First-principles data

## CoPbO₆At(112̄0) surface in P312, 5.2 Å film
r2SCAN results
E_vac − E_VBM: 5.87 eV

## NbPt₂ in I4/mmm
rVV10 results
mean density of states in a window of roughly ±0.2 eV centred on EF: 0.496 states/eV per atom
Fermi velocity averaged over the Fermi surface: 4.528 10⁵ m/s

## VCo3 in Pm-3m, Ir substituting for Co, 1 in 24
r2SCAN results
ΔE_sub: -0.63 eV

## Ta2Ir3Al3 in P-4m2
PBEsol results
lattice constant a: 3.937 Å
lattice parameter c: 7.728 Å
theoretical density: 14.13 g/cm^3
mean nearest-neighbour (NN) spacing: 2.679 Å
mean Ir–neighbor distance (12 nearest neighbors): 2.775 Å

## Ca4LaY3Te8 in R-3m
r²SCAN+SOC results
mean density of states in a window of roughly ±0.4 eV centred on EF: 0.437 states/eV per atom

## Ca₃SiO in Imma, As-on-O substitution (As_O), 1 in 6
r2SCAN results
ΔE_sub: 6.66 eV

## NiBiSe(001) surface in P2₁3, 9.2 Å film
r²SCAN+rVV10 results
surface formation energy: 0.71 J/m^2

## InGaAs2 in Cmmm
mBEEF results
calculated bandgap energy: 0.28 eV
experiment: Ga0.5In0.5As (alloy): band gap = 0.8 eV (polycrystal, 100 K, direct, n = 5e16 to 2.5e18 cm-3, photoconductivity)

## MgRuO₃ in P6₃22
PBEsol results
formation energy per atom: -1.61 eV atom⁻¹

## LaIrZn(112̄0) surface in P6̄m2, 4.3 Å film
HSE06 results
work function φ: 2.88 eV

## WPtNi in I4mm
r2SCAN results
calculated bandgap energy: 0.00 eV

## Ti₂NbSn in Ama2
HSE06 results
calculated bandgap energy: 0.00 eV

## MgHf₂Ir₃(110) surface in P4/mmm, 8.9 Å film
PBEsol results
calculated bandgap energy: 0.00 eV

## TaMo₃Se₇Te in P3m1, Br-on-Te substitution (Br_Te), 1 in 4
LDA results
remark: doubtful: it includes the strain energy of another functional's geometry
ΔE_sub: -0.72 eV

## In₅GaP₂Sb₄ in P1, Sn-on-In substitution (Sn_In) (site 3 of 5), 1 in 10
PBEsol results
mean density of states in a window of roughly ±0.4 eV centred on EF: 0.171 states/eV per atom

## Pb8Mg2Te5SSe4 in Amm2
r²SCANh results
remark: doubtful: it includes the strain energy of another functional's geometry
enthalpy of mixing ΔH_mix from the I4mm end members Pb₄MgS₃Se₂ and Pb₄MgTe₃Se₂: 19.29 meV per atom

## Hf3Pd2NiGaAl2 in Amm2, (010) surface, 18.2 Å film
r2SCAN results
mean density of states in a window of roughly ±0.2 eV centred on EF: 0.457 states/eV per atom

## Sr₃In₄Ga₂(010) surface in C2/m, 4.9 Å film
HSE06 results
mean density of states in a window of roughly ±0.2 eV centred on EF: 0.512 states/eV per atom

## TaSnS₃Se in P3m1, Pb-on-Sn substitution (Pb_Sn), 1 in 4
vdW-DF2 results
mean density of states in a window of roughly ±0.4 eV centred on EF: 0.405 states/eV per atom

## In₂Ga₃P₄As(100) surface in Imm2, 6.0 Å film
HISS results
CBM depth below vacuum: 4.69 eV

## Sc₂Cu₃Ga in R3̄m, Al-on-Ga substitution (Al_Ga), 1 in 4
r2SCAN results
ΔE_sub: -0.01 eV

## Y₂IrNiB₂N₂ in P4̄m2, neutral Y interstitial (Yᵢ), 32-atom cell, from the pure elements
r²SCAN+rVV10 results
remark: doubtful: it includes the strain energy of another functional's geometry
defect formation energy: 8.32 eV

## In₆AlP₆As in R3m, Sn-on-In substitution (Sn_In) (site 1 of 6), 1 in 18
LDA results
calculated occupied-unoccupied gap: 0.000 eV

## LaIrSbO(100) surface in P4/nmm, 8.4 Å film
LDA results
mean density of states in a window of roughly ±0.2 eV centred on EF: 0.243 states/eV per atom

## RbNbCl₆(112̄0) surface in R3̄m, 4.8 Å film
PET-OMAD-S (machine-learned potential) results
surface formation energy: 0.03 J/m^2

## TaMoS₃Se in Cm, 2D slab, 1 layer
r2SCAN results
remark: doubtful: it includes the strain energy of another functional's geometry
formation energy per atom: -1.01 eV atom⁻¹

## hexagonal GdInO₃, Ge-on-In substitution (Ge_In), 1 in 6
HSE06 results
calculated widest band gap in the vicinity of the Fermi level: 3.037 eV
calculated occupied-unoccupied gap: 0.000 eV

## Sc₄AgCu₂Al in R3̄m, neutral vacant Sc site (Vac_Sc) (8-fold site), 32-atom cell, from the pure elements
PBEsol results
defect formation energy: 2.15 eV

## ScAuGa(112̄0) surface in P6₃/mmc, 8.8 Å film
WC results
remark: doubtful: it includes the strain energy of another functional's geometry
surface formation energy: 1.59 J/m^2

## ScAlGe(100) surface in C2/m, 12.3 Å film
LDA results
mean density of states in a window of roughly ±0.2 eV centred on EF: 0.605 states/eV per atom

## CaSbO₄ in P1̄, F-on-O substitution (F_O) (site 2 of 4), 1 in 16
HSE06 results
lattice constant a: 5.251 Å
b lattice parameter: 5.541 Å
lattice parameter c: 6.312 Å
average distance from the impurity site to its closest neighbour: 2.276 Å
per-atom volume change ΔV/V0: 1.487 %

## Y₅InTe₄(100) surface in I4/m, 9.6 Å film
optB86b-vdW results
remark: doubtful: it includes the strain energy of another functional's geometry
surface formation energy: 0.92 J/m^2